Simulation summary

formula, symmetry, method, result
CaAc2TlN, P4/mmm, r2SCAN+rVV10, 6d-projected electron count per Ac site in the occupied bands 1.9; occupied Ac 6d band centre relative to EF -1.90 eV; 5f-projected electron count per Ac site in the occupied bands 0.3; occupied Ac 5f band centre relative to EF -2.18 eV; 6s-projected electron count per Tl site in the occupied bands 1.3; occupied Tl 6s band centre relative to EF -6.31 eV
Au8 Cu2 In1, "C2/m, #12", r2SCAN, shortest Cu–Au bond length 2.68 Å; shortest Au–In bond length 2.81 Å